Calculated properties

formula; symmetry; method; remark; excess enthalpy over a mechanical mixture of R3̄m Mg₂Pt₃Si and R3̄m Zn₂Pt₃Si [meV atom⁻¹]
MgZn₃Pt₆Si₂; R3m, No. 160; HSE; doubtful: it includes the strain energy of another functional's geometry; -4.804